Calculated properties

GFN1-xTB (tight binding) run on GeSi5 in Imm2, +3% uniaxial strain along [001], other dimensions held finished: energy relative to the unstrained cell = 7.516 meV/atom, uniaxial stress, positive in tension = 3.500 GPa